Computed values

[r²SCAN+rVV10] Gd5CoSb2 [Pnma, #62]: average Bader charge of Gd = 1.15 e, average Bader charge of Co = -2.02 e, average Bader charge of Sb = -1.86 e
[r²SCAN] SrYIn [Pnma, #62]: average Bader charge of Sr = 1.27 e, average Bader charge of Y = 1.35 e, average Bader charge of In = -2.62 e
[r²SCAN] Sr2In3Sn2 [C2/m, #12]: average Bader charge of Sr = 1.35 e, average Bader charge of In = -0.35 e, average Bader charge of Sn = -0.83 e
[r²SCAN] Gd2OSeF2 [P63/m, #176]: average Bader charge of Gd = 2.15 e, average Bader charge of O = -1.36 e, average Bader charge of Se = -1.30 e, average Bader charge of F = -0.81 e